Crystal & Case & Method & Remark & Result \\
\hline
diffusion of the Si vacancy along the coincidence interface of tetragonal MoSi2(110) with Ta-terminated WC-type TaN(0001) & 4:9 lattice match, 0.1° rotation, strains of 2.8% and 2.5% in TaN & RPBE & the same calculation in r2SCAN missed its lab check; an idealized interface & migration barrier (along [-111]) 1.10 eV; migration barrier (in the plane, perpendicular to [-111]) 1.34 eV; migration barrier in the easiest direction minus the bulk's 0.57 eV; migration barrier in the easiest direction minus the bulk's, plus the segregation energy -1.15 eV \\
CdF2 (111) & reaction Cd(CH3)* + F* + CH4(g) → Cd(CH3)2* + HF(g) at a top Cd atom (originally bonded to 7 F), cell area 1.50 nm² & r²SCAN+rVV10 & not checked against measurements; a state may be metastable & reaction energy of the ligand's uptake 2.98 eV \\